PBEsol+D3(BJ) gives the (100) surface of Zn5S4Se (I-4m2, no. 119) (film 5.7 angstroms in thickness) an electron affinity of 3.5 eV.
hybrid DFT (HSE06) gives the (010) surface of YNbN2O (Pmc21, no. 26) (film 18.5 angstroms in thickness) an electron affinity of 2.7 eV.
DFT (r2SCAN) predicts that the (100) surface of Ba2CoB2O6 (C2/m, no. 12) (film 12.5 angstroms in thickness) (remark: not the ground state) has an electron affinity of 1.8 eV.
DFT-PBEsol gives the (100) surface of HgSe (Pmmn) (6.5 Å film) an electron affinity of 4.8 eV.